Computed values

formula; symmetry; case; functional; remark; result; measured
monoclinic GaInSe2Te; #8; -; rev-vdW-DF2; -; D(E) averaged from about 0.2 eV below to about 0.2 eV above EF 0.219 states/eV per atom; -
cubic Al2Ti; #225; at the lattice parameters of PtAl2; DFT-LDA; -; "D(E) averaged from about 0.2 eV below to about 0.2 eV above EF 0.560 states/eV per atom; mean Fermi speed 4.653 10⁵ m/s"; -
tetragonal Bi4AlCdSr2; #119; at the lattice parameters of Sr2CdInBi4; LAK; -; D(E) averaged from about 0.2 eV below to about 0.2 eV above EF 0.256 states/eV per atom; -
tetragonal PbZnF6; #123; -; r²SCAN+rVV10; doubtful; D(E) averaged from about 0.2 eV below to about 0.2 eV above EF 0.287 states/eV per atom; -
hexagonal Ga2Ta; #191; -; GGA-PBE; -; "D(E) averaged from about 0.2 eV below to about 0.2 eV above EF 0.530 states/eV per atom; mean Fermi speed 4.442 10⁵ m/s; isotropically averaged Drude plasma energy 4.925 eV; in-plane Drude plasma frequency 4.604 eV; c-axis Drude plasma frequency 5.511 eV; orientation-averaged ρλ product 12.24 10⁻¹⁶ Ω m²"; -
tetragonal LuS2; #129; -; GGA-PBE; -; D(E) averaged from about 0.2 eV below to about 0.2 eV above EF 0.137 states/eV per atom; -
CaGa2; P63/mmc; -; GGA-PBE; -; D(E) averaged from about 0.2 eV below to about 0.2 eV above EF 0.143 states/eV per atom; -
tetragonal Co6NbTa; #123; -; WC; -; D(E) averaged from about 0.2 eV below to about 0.2 eV above EF 0.943 states/eV per atom; -
trigonal InAgAu2; #156; -; MS2; -; "D(E) averaged from about 0.2 eV below to about 0.2 eV above EF 0.237 states/eV per atom; mean Fermi speed 10.48 10⁵ m/s"; -
CsCl-type FeV; -; -1.5% biaxial strain parallel to (001); revPBE; -; "D(E) averaged from about 0.2 eV below to about 0.2 eV above EF 1.209 states/eV per atom; mean Fermi speed 2.957 10⁵ m/s; spin polarisation in the vicinity of the Fermi level 58.67 %; largest local spin magnetic moment μ_spin 1.274 μB; total energy per atom referenced to zero strain 4.380 meV per atom; mean in-plane stress (negative in compression) -3.367 GPa"; unstrained FeV (Pm-3m): ordered moment = 0.91 μB (for Fe, ordered alloy, average Fe moment)
monoclinic Si2CGe; #6; -; GGA-PBE; -; D(E) averaged from about 0.2 eV below to about 0.2 eV above EF 0.163 states/eV per atom; -
hexagonal WPBr; #187; at the lattice parameters of WPCl; PBE+D3(BJ); -; D(E) averaged from about 0.2 eV below to about 0.2 eV above EF 0.748 states/eV per atom; -
cubic MgLa; #221; at the lattice parameters of LaZn; PBE+D3; -; "D(E) averaged from about 0.2 eV below to about 0.2 eV above EF 0.863 states/eV per atom; mean Fermi speed 4.704 10⁵ m/s"; -
cubic V3ZrN4; #221; -; r²SCAN; -; "D(E) averaged from about 0.2 eV below to about 0.2 eV above EF 0.823 states/eV per atom; G_Hill 173.4 GPa; E_VRH 436.3 GPa; single-crystal elastic constant C11 616.0 GPa; single-crystal elastic constant C12 143.2 GPa; single-crystal elastic constant C44 140.6 GPa"; -
PtCo3Ge2Si2; Pm; -1% uniaxial strain along [001]; r²SCAN; -; "D(E) averaged from about 0.2 eV below to about 0.2 eV above EF 0.384 states/eV per atom; total energy per atom referenced to zero strain 0.941 meV per atom; tension-positive uniaxial stress -2.040 GPa"; -
cubic Ga3Te; #225; -; GGA-PBE; -; D(E) averaged from about 0.2 eV below to about 0.2 eV above EF 0.534 states/eV per atom; -